Computed values

Hg2GeSe4 (space group I-4), electrons
functional: HSE06+SOC
Seebeck coefficient at 900 K (doping 1e+18 per cm³): -370 μV/K
Seebeck coefficient at 900 K (doping 1e+19 per cm³): -187 μV/K
Seebeck coefficient at 900 K (doping 1e+20 per cm³): -71 μV/K

rhombohedral Sn3S4 (space group R-3m, #166), p-type carriers
functional: r2SCAN+SOC
remark: The undoped crystal's own electrons and holes change the coefficient by 10 μV/K or more up to 10²¹ per cm³ at 300 K, up to 10²¹ at 600 K and up to 10²¹ at 900 K, and the second set's often at heavier doping and lower temperature too. Those values hang on the overlap, and on giving electrons and holes the same relaxation time. r2SCAN can close a real gap. HSE06 gives these bands no gap
Seebeck coefficient at 900 K (doping 1e+18 per cm³): 12 μV/K
Seebeck coefficient at 900 K (doping 1e+19 per cm³): 12 μV/K
Seebeck coefficient at 900 K (doping 1e+20 per cm³): 13 μV/K
Seebeck coefficient at 900 K (doping 1e+21 per cm³): 21 μV/K

rhombohedral cadmium sulfide (space group R3m, #160), p-type carriers
functional: r2SCAN+SOC
Seebeck coefficient at 900 K (doping 1e+18 per cm³): 736 μV/K
Seebeck coefficient at 900 K (doping 1e+19 per cm³): 538 μV/K
Seebeck coefficient at 900 K (doping 1e+20 per cm³): 341 μV/K
Seebeck coefficient at 900 K (doping 1e+21 per cm³): 157 μV/K

tetragonal LiCa2C3H (space group P4/mbm, #127), mobile electrons
functional: HSE06+SOC
Seebeck coefficient at 900 K (doping 1e+18 per cm³): -701 μV/K
Seebeck coefficient at 900 K (doping 1e+19 per cm³): -503 μV/K
Seebeck coefficient at 900 K (doping 1e+20 per cm³): -307 μV/K
Seebeck coefficient at 900 K (doping 1e+21 per cm³): -131 μV/K

monoclinic Li2TaO3 (space group C2/m, #12), mobile electrons
functional: HSE06+SOC
Seebeck coefficient at 900 K (doping 1e+18 per cm³): -751 μV/K
Seebeck coefficient at 900 K (doping 1e+19 per cm³): -559 μV/K
Seebeck coefficient at 900 K (doping 1e+20 per cm³): -361 μV/K
Seebeck coefficient at 900 K (doping 1e+21 per cm³): -166 μV/K

tetragonal CuGa2AsS2 (space group I-4m2, #119), mobile electrons
functional: HSE06+SOC
Seebeck coefficient at 900 K (doping 1e+18 per cm³): -413 μV/K
Seebeck coefficient at 900 K (doping 1e+19 per cm³): -225 μV/K
Seebeck coefficient at 900 K (doping 1e+20 per cm³): -95 μV/K

orthorhombic Lu2TiO5 (space group Cmcm, #63), p-type carriers
functional: r2SCAN+SOC
Seebeck coefficient at 900 K (doping 1e+18 per cm³): 770 μV/K
Seebeck coefficient at 900 K (doping 1e+19 per cm³): 572 μV/K
Seebeck coefficient at 900 K (doping 1e+20 per cm³): 374 μV/K
Seebeck coefficient at 900 K (doping 1e+21 per cm³): 181 μV/K

tetragonal lanthanum tantalate (space group I41/a, #88), p-type carriers
functional: r2SCAN+SOC
Seebeck coefficient at 900 K (doping 1e+18 per cm³): 864 μV/K
Seebeck coefficient at 900 K (doping 1e+19 per cm³): 666 μV/K
Seebeck coefficient at 900 K (doping 1e+20 per cm³): 467 μV/K
Seebeck coefficient at 900 K (doping 1e+21 per cm³): 269 μV/K